{"compound": "MoRh3Pt12", "space_group": "P4/mmm", "method": "r2SCAN", "total magnetic moment per atom [μB per atom]": 0.19}
{"compound": "Ce3Th3O11", "space_group": "Pm", "method": "r2SCAN+U", "total magnetic moment per atom [μB per atom]": 0.12}
{"compound": "NaTl2MnBr5", "space_group": "Cmc2_1", "method": "r2SCAN+U+rVV10", "total magnetic moment per atom [μB per atom]": 0.00}
{"compound": "CrCo2Ni9", "space_group": "P4/mmm", "method": "r2SCAN", "total magnetic moment per atom [μB per atom]": 1.07}
{"compound": "MoCl5", "space_group": "P-1", "method": "r2SCAN+U+rVV10", "total magnetic moment per atom [μB per atom]": 0.17}
{"compound": "BaCoGe3", "space_group": "I4mm", "method": "r2SCAN", "total magnetic moment per atom [μB per atom]": 0.00}
{"compound": "GdYO2", "space_group": "R-3m", "method": "r2SCAN", "total magnetic moment per atom [μB per atom]": 0.00}
{"compound": "V3(PO4)4", "space_group": "P2_1/c", "method": "r2SCAN+U", "total magnetic moment per atom [μB per atom]": 0.13}
{"compound": "Fe25Si9", "space_group": "P-3", "method": "r2SCAN", "total magnetic moment per atom [μB per atom]": 1.68}
{"compound": "MnNiSb4", "space_group": "P2/m", "method": "r2SCAN", "total magnetic moment per atom [μB per atom]": 0.00}
{"compound": "AgNiCl4", "space_group": "P2/m", "method": "r2SCAN+U+rVV10", "total magnetic moment per atom [μB per atom]": 0.00}
{"compound": "La4Mn3Sb8", "space_group": "I-42m", "method": "r2SCAN+rVV10", "total magnetic moment per atom [μB per atom]": 0.31}
{"compound": "Sr2AmMoO6", "space_group": "P21/c", "method": "r2SCAN+U", "total magnetic moment per atom [μB per atom]": 0.70}
{"compound": "Tl4NpF10", "space_group": "C2/m", "method": "r2SCAN", "total magnetic moment per atom [μB per atom]": 0.00}
{"compound": "Y2CF", "space_group": "P2/m", "method": "r2SCAN", "total magnetic moment per atom [μB per atom]": 0.00}
{"compound": "CeSbS", "space_group": "P4/nmm", "method": "r2SCAN+rVV10", "total magnetic moment per atom [μB per atom]": 0.00}
{"compound": "Co2NiP", "space_group": "I-4", "method": "r2SCAN", "total magnetic moment per atom [μB per atom]": 0.28}
{"compound": "HfTiPdAg", "space_group": "P4mm", "method": "r2SCAN", "total magnetic moment per atom [μB per atom]": 0.00}
{"compound": "Fe4Ni15Al", "space_group": "P4/mmm", "method": "r2SCAN", "total magnetic moment per atom [μB per atom]": 1.11}
{"compound": "SrMn(BO3)2", "space_group": "R-3", "method": "r2SCAN+U", "total magnetic moment per atom [μB per atom]": 0.00}
{"compound": "PbCoPaO5", "space_group": "C2/c", "method": "r2SCAN+U", "total magnetic moment per atom [μB per atom]": 0.00}
{"compound": "LaCeMg2Hg4", "space_group": "R-3m", "method": "r2SCAN", "total magnetic moment per atom [μB per atom]": 0.00}
{"compound": "C32H32ClN4O4Ru2", "space_group": "I-4", "method": "r2SCAN+rVV10", "total magnetic moment per atom [μB per atom]": 0.00}
{"compound": "Na2GaCrF8", "space_group": "Cmmm", "method": "r2SCAN+U", "total magnetic moment per atom [μB per atom]": 0.25}